First-principles data

Calculations on the reaction CH3N(C)CH* → CH3NC* + CH* on Ni(111) with rev-vdW-DF2 (remark: not checked against measurements) yield a reaction energy for separately adsorbed reactants and products of -0.79 eV.